| compound | symmetry | method | result |
|---|---|---|---|
| YPSe$_2$S$_2$ | P-1, triclinic | r2SCAN+rVV10 | mean atomic volume 25.9 Å3/atom |
| Y2ScGa9 | P4/mmm | DFT-r2SCAN | ΔE$_f$ -0.52 eV/atom |
| Sc$_2$WIr$_5$B$_2$ | P4/mbm, tetragonal | DFT-r2SCAN | absorption cross section per unit volume of a small sphere in water from 400 to 700 nm 11 μm²/μm³; absorption cross section per unit volume of a small sphere in water from 700 to 1350 nm 3.3 μm²/μm³ |
| Sr$_3$Ca$_2$Pd$_2$ | C2/m, monoclinic | DFT-r2SCAN | reflectance at 450 nm 40 %; reflectance at 550 nm 59 %; reflectance at 633 nm 66 %; reflectance at 650 nm 67 % |
| Ba$_3$In$_2$GeSi | Imm2, orthorhombic | DFT-r2SCAN | shear modulus μ 21.6 GPa; Young's modulus of elasticity 53.8 GPa; Poisson's coefficient ν 0.24; volumetric mass density 5.12 g/cc; bulk modulus B 34.8 GPa; universal elastic anisotropy index 0.43 |
| CsRb(SH)$_2$ | Pm, monoclinic | r2SCAN+rVV10 | energy separation between the two highest valence bands 0.02 eV |
| Cu3ZnV4O14 | P1 | DFT-HSE06 | calculated minimum direct band gap 3.65 eV |
| C19H9F6O3P | R-3c | r2SCAN+rVV10 | mean atomic volume 10.2 Å3/atom |
| Y$_4$Pd$_3$Cu | Pmm2, orthorhombic | DFT-r2SCAN | Im ε$_{inter}$ at ħω = 0.5 eV 46; Im ε$_{inter}$ at ħω = 0.75 eV 44; Im ε$_{inter}$ at ħω = 1 eV 32; Im ε$_{inter}$ at ħω = 1.25 eV 25; Im ε$_{inter}$ at ħω = 1.5 eV 17; Im ε$_{inter}$ at ħω = 2 eV 14 |
| TlOsOCl$_4$ | C2/m, monoclinic | r2SCAN+rVV10 shifted to the HSE06 gap | real part of the refractive index at 589 nm with the electric field 3° off the b axis 6.03; n(589 nm) at 11° from c 2.50; refractive index for 589 nm light polarised at an angle of 30° to the a-axis 2.37 |
| MgHf$_2$Pd$_2$ | P4/mbm, tetragonal | DFT-r2SCAN | modulus of the hafnium nuclear quadrupole coupling e²Qq/h 1199 MHz; Hf NQR frequency ν$_{NQR}$ (highest line) 241 MHz; principal EFG component V$_{zz}$ at the Pd site 9.63 ×10²¹ V/m²; η of the EFG at Pd 0.38; modulus of the palladium nuclear quadrupole coupling e²Qq/h 154 MHz; Pd NQR frequency ν$_{NQR}$ (highest line) 44.9 MHz |
| Zr$_2$Pt$_9$Cu | P4/mmm, tetragonal | DFT-r2SCAN | Zr 4d partial density of states at the Fermi level per eV per Zr atom 0.34; Pt 5d partial density of states at the Fermi level per eV per Pt atom 0.72; Cu 3d partial density of states at the Fermi level per eV per Cu atom 0.50 |
| MnFe$_3$ | Pmm2, orthorhombic | DFT-r2SCAN | magnetization 2.75 T; Fermi-level spin polarization -55 % |
| Hf$_2$N$_2$Se | Immm, orthorhombic | r2SCAN shifted to the HSE06 gap | refractive index n along [100] at λ = 589 nm 3.11; n$_b$(589 nm) 2.68; real part of the refractive index for E ∥ c at 589 nm 2.66 |
| ErCuO$_3$ | Pbcm, orthorhombic | DFT-r2SCAN | mean atoms-in-molecules (AIM) basin volume for Er 12.1 Å3; mean atoms-in-molecules (AIM) basin volume for Cu 10.3 Å3; mean atoms-in-molecules (AIM) basin volume for O 12.0 Å3 |
| Y$_4$Pt$_3$Zn | Pmm2, orthorhombic | DFT-r2SCAN | nearest-neighbour bond length d(Pt–Zn) 2.73 Å; nearest-neighbour bond length d(Y–Pt) 2.83 Å |